Simulation summary

[DFT (r2SCAN)] (100)-oriented tetragonal NiGa5 surface [I4/mcm, tetragonal], spin-restricted: work function = 4.49 eV
[DFT (r2SCAN)] orthorhombic TcP3 [Pnma, orthorhombic]: shear modulus = 132 GPa, Young's modulus = 315 GPa
[r2SCAN, at 300 K with vibrations] monoclinic La2Ga2Pb3 [C2/m, monoclinic]: volume at 300 K with vibrations by r2SCAN = 29.35 Å³ per atom
[r2SCAN+U] NaFeSnO4 [P21/c]: energy of formation = -1.88 eV/atom
[r2SCAN+rVV10] rhombohedral As16Te3 [R-3m, rhombohedral]: volume = 23.4 Å³/atom
[r2SCAN with the coupling to phonons] cubic Cu7Ag [Fm-3m, cubic]: Sommerfeld coefficient γ in r2SCAN, with any correction for spin-orbit coupling = 6.08 mJ/(mol K²)
[DFT (r2SCAN)] SrZn2O3 [Immm] (remark: without LO-TO splitting): top optical phonon = 585 cm-1
[r2SCAN with independent particles and HSE06's gap, at long wavelengths] orthorhombic SrCaGe [Pnma, orthorhombic]: long-wave birefringence by independent particles = 0.029, long-wave refractive index by independent particles = 3.55
[r2SCAN+rVV10] MgHgSe2 [I-42d]: computed band gap = 1.21 eV
[DFT (r2SCAN)] Ta2Co6C [Fm-3m]: density = 12.18 g/cm³, energy above competing phases = 166 meV/atom, cohesive energy = 5.83 eV/atom, states at Fermi level = 0.09 per eV per atom
[r2SCAN+rVV10] tetragonal CuAlSnSe4 [I-4, tetragonal]: lattice thermal conductivity in its best direction at 300 K by the Boltzmann equation in r2SCAN = 5.97 W/(m K)
[PBEsol, with HSE06's band energies] orthorhombic Al5As3Se2S [Pmm2, orthorhombic], carriers: both: ambipolar mobility = 110 cm²/(V s)
[DFT (PBEsol)] cubic Li2CuSb [F-43m, cubic]: bulk modulus = 59 GPa
[DFT (r2SCAN)] tetragonal CeAg2Si2 [I4/mmm, tetragonal]: energy of formation = -0.45 eV/atom
[DFT (r2SCAN)] BaPd2Sb2 [P4/nmm], (113) surface: surface energy = 0.68 J/m2
[DFT (r2SCAN)] HoTiFe8Co3 [Imm2], (112) surface: surface energy = 2.26 J/m2